the gas-phase reaction Sn(CH₃)₃I + HI → Sn(CH₃)₂I₂ + CH₄ was studied in ωB97X-D3(BJ), where its length of the first reactant's tin–carbon bond undergoing reaction equals 2.12 Å, its MBO(Sn–C) for the reacting bond in the first reactant equals 1.05, its Hirshfeld stockholder charge of the first reactant's tin atom equals 0.48 e, its length of the reacting H–I bond in the second reactant equals 1.61 Å and its Mayer bond order of the reacting H-I bond in the second reactant equals 0.99.
Within optB86b-vdW on r2SCAN geometries, Rh dissolved in TiRu [Pm3̄m] (chemical-potential range limited by precipitation of the pure elements or by vacancies forming spontaneously, without other compounds as competing phases) (remark: the same calculation in r2SCAN missed its lab check; this route is in doubt) is found to have an equilibrium activation energy Q for diffusion via Ru vacancies in the Ru-rich limit, measured from its lowest-energy site of 6.65 eV, a Ru-rich equilibrium activation enthalpy of diffusion via V_Ti, with its most stable site as the zero of energy of 5.43 eV, a Ti-rich equilibrium activation enthalpy of diffusion via V_Ru, with its most stable site as the zero of energy of 5.12 eV and an equilibrium activation energy Q for diffusion via Ti vacancies in the Ti-rich limit, measured from its lowest-energy site of 10.02 eV.
t-phase ZrO₂ (space group P42/nmc) with 6.25 cation% Ge and 6.25 cation% Ti (relaxed lattice parameters and positions (zero stress), one Zr₂₈Ge₂Ti₂O₆₄ SQS, no configurational averaging) was studied in HSE (remark: not checked against measurements; the tetragonal cell is distorted, and is tetragonal only on average), where its ⟨ε∞⟩ equals 4.71.
The reaction O-Si(OMe)3* + H2O → O-Si(OH)(OMe)2* + MeOH (co-reactant's ligand exchange; following O-H* + Si(OMe)4 → O-Si(OMe)3* + MeOH; the grafted Si is bonded to one O of the surface) on amorphous SiO₂ with a surface OH concentration of 4.1 per nm² (slab model with a 1.45 nm² lateral cell) was studied in rev-vdW-DF2//r2SCAN+rVV10 (remark: r2SCAN+rVV10 missed its lab check on barriers; a higher saddle may lie on the way; one patch of a glass that a learned potential made), where its energy barrier measured from the adsorbed state equals 0.98 eV, its energy of the transition state above the separated reactants equals 0.54 eV and its energy barrier of the reverse surface reaction, from adsorbed products equals 0.60 eV.
Within RPBE on r2SCAN geometries, Rhᵢ diffusion in cobalt disilicide (CoSi₂) [Fm3̄m] (remark: not checked against measurements) is found to have a barrier to long-range 3D migration of 2.39 eV and a solution energy at the highest saddle point, relative to bulk Rh of 1.71 eV.
Within RPBE//r2SCAN+rVV10, the reaction Si2H5* → SiH2* + SiH3* (decomposition of an adsorbed fragment; the group's SiH3 moves to a surface Si atom that is two bonds from its site, and its Si atom bonds to a surface Ge atom that is two bonds from its site) at the two atoms of one dimer (Si-Si2H5 and Si-H) on otherwise clean Si₀.₅Ge₀.₅(001)-(2×1) coherently strained to Si (−2.0% strain) (slab model with a 2.36 nm² lateral cell) (remark: not checked against measurements; one random arrangement of the alloy; the reference surface isn't in its lowest form) is found to have an energy of reaction to the product, lowest-energy site found of -0.65 eV.
The reaction Cl(surface) + 1/2 F2(g) → F(surface) + 1/2 Cl2(g) on germanium (100)-(2×1) with a single chlorine on each dimer atom, after 4.7 Cl per nm² are replaced by fluorine (periodic surface cell, 1.28 nm² in area) was studied in RPBE//r2SCAN+rVV10 (remark: r2SCAN+rVV10 missed its lab check on metals), where its average reaction energy from zero to this coverage equals -1.55 eV.
Mn_Mg in magnesium oxide (MgO) [Fm3̄m] (overall spin moment 4 μB when the defect charge is +1, 5 μB when it is 0) was studied in HSE (remark: such values missed their lab check), where its lattice relaxation energy in charge state +1, starting from the relaxed structure of charge state 0 equals 1.60 eV, its Huang–Rhys factor in charge state +1, starting from the geometry of charge state 0 equals 23, its effective phonon energy ħΩ in charge state +1, along the +1/0 configuration coordinate equals 65 meV, its lattice relaxation energy in charge state 0, starting from the relaxed structure of charge state +1 equals 1.81 eV, its Huang–Rhys factor in charge state 0, starting from the geometry of charge state +1 equals 26 and its effective phonon energy ħΩ in charge state 0, along the +1/0 configuration coordinate equals 65 meV.
amorphous gallium zinc oxide (2:1 Ga:Zn) with one O replaced by Cl (average of 3 substituted O sites with 2 Ga and 1 Zn neighbors) was studied in HSE (remark: a learned potential made the glass; not checked against measurements; some of its traps are shallow in r2SCAN, and may ionise in a larger cell), where its charge-state transition level (+/−) under the CBM equals -0.32 eV.
Within r2SCAN-D4/SMD//B3LYP-D4 with no outer waters, the aqueous half-reaction [TeOF4(OH)]⁻ + 2 H⁺ + 2 e⁻ ⇌ [TeF4(OH)]⁻ + H2O (remark: the same calculation in ωB97M-V/SMD missed its lab check; the method's mean absolute error on like measurements is 0.26 V) is found to have an E°_red (vs. SHE) of 1.13 V.
Within PBE0-D3(BJ)//ωB97X-D3(BJ), the reaction LaCl₂(NiPr₂)(g) + e⁻ → LaCl(NiPr₂)⁺(g) + Cl(g) + 2e⁻ (remark: not checked against measurements) is found to have a thermochemical reaction threshold ΔE(0 K) of 10.16 eV.
Within GGA-PBEsol, the Σ7 (321) symmetric tilt boundary about [1̄11] in CsCl-type NiAl with cobalt in place of nickel (solute coverage of 1.09 nm⁻²) (remark: the functionals differ on the solute's moment) is found to have a Co solute magnetic moment of 0.00 μ_B.
The band of the antisymmetric Al-O stretch of OH bonded to two Al (mixed with the bend of OH bonded to two Al; one mode per cell) at the reacting site before the step O-H* + (O)2HfCl2* → (O)3HfCl* + HCl (earlier: HfCl4 binds at O-H and loses Cl as HCl, then the grafted group loses Cl as HCl to another O-H) on hydroxylated α-Al2O3(0001), with 15.3 bridging OH per nm² (1.4 nm² cell) was studied in rev-vdW-DF2 (remark: not checked against measurements; less sure, as it couples to atoms that were held), where its IR intensity per cell with the field normal to the surface equals 2.2 km/mol.
Within DD-r2SCAN, Ca_Ga–V_O in beta-gallium(III) oxide [C2/m] (CN(O site) = 3 Ga at 1.91 Å on average, CN(Ga site) = 6 O at 2.00 Å on average, total moment 0 μ_B in the +1 charge state and 1 μ_B in the 0 charge state) (remark: one charge is never the lowest (negative U); one vibration describes it poorly; such values missed their lab check) is found to have a Huang–Rhys factor in charge state +1, starting from the geometry of charge state 0 of 100, an effective phonon energy ħΩ in charge state +1, along the +1/0 configuration coordinate of 19 meV and an effective phonon energy ħΩ in charge state 0, along the +1/0 configuration coordinate of 24 meV.
Within ωB97M-V with measured sublimation enthalpies, the reaction Ru(CH2CHCHCH2)(PhEt)(g) + 4 CH3CH2OH(g) → Ru(s) + 4 CH3CHO(g) + 6 C2H4(g) (PhEt: ethylbenzene) (remark: this method missed its lab check) is found to have a ΔH_298K for the reaction of 3.67 eV.
Within r2SCAN molecular dynamics, the tungsten recoil atom in tungsten diselenide (WSe₂) (2H structure, 6-fold Se coordination, 150 atoms per simulation cell, 0 K, r2SCAN+rVV10 lattice, initial velocity ≈3° from [0001] and 48° from one of the atom's outgoing bond vectors, along a line missing the Se 4.9 Å ahead by 0.2 Å, single 17.2 eV recoil event) is found to have a distance of the primary knock-on atom (PKA) from its initial position at 97.23 fs of 2.05 Å, a distance of the primary knock-on atom (PKA) from its initial position at 141.22 fs of 2.64 Å, a distance of the primary knock-on atom (PKA) from its initial position at 211.38 fs of 2.97 Å, a distance of the primary knock-on atom (PKA) from its initial position at 316.38 fs of 2.60 Å and a distance of the primary knock-on atom (PKA) from its initial position at 473.88 fs of 2.36 Å.